{"formula": "gas-phase reaction InBr3(C2H4) → InBr3 + C2H4", "xc": "ωB97M-V//PBE0-D3(BJ)", "remark": "this method missed its lab check", "BDE at 298 K [kJ mol⁻¹]": 48.7, "Δ_rG (298 K, 1 bar) [kJ mol⁻¹]": 11, "Δ_rG (500 K, 1 bar) [kJ mol⁻¹]": -17, "Δ_rG (700 K, 1 bar) [kJ mol⁻¹]": -44}
{"formula": "gas-phase reaction SiF3(NEtMe) → SiF2(NEtMe) + F", "xc": "r²SCAN-D4//PBE0-D3(BJ)", "BDE at 298 K [kJ mol⁻¹]": 659.0}
{"formula": "gas-phase reaction GeCpMe3 → GeMe3 + Cp", "xc": "ωB97M-V//PBE0-D3(BJ)", "remark": "not checked against measurements", "BDE at 298 K [kJ mol⁻¹]": 270.8, "Δ_rG (298 K, 1 bar) [kJ mol⁻¹]": 215, "Δ_rG (500 K, 1 bar) [kJ mol⁻¹]": 176, "Δ_rG (700 K, 1 bar) [kJ mol⁻¹]": 137}
{"formula": "the gas-phase reaction Ag(iPrCp) → Ag + iPrCp", "xc": "PBE0-D3(BJ)", "remark": "not checked against measurements", "BDE at 298 K [kJ mol⁻¹]": 133.5, "entropy of reaction at 298 K and 1 bar [J/(mol K)]": 130}